With DFT-PBEsol, we obtain for CuAgBr2 (R3m) (-2% [0001] uniaxial strain) a lattice parameter along the a axis of 4.104 angstrom, a cell parameter along the c axis of 20.63 angstrom, a theoretical density of 5.482 g cm⁻³, a mean NN distance of 2.478 angstrom, a minimum first-shell distance around Cu of 2.424 angstrom and a longest Cu bond length in the first coordination shell of 2.460 angstrom.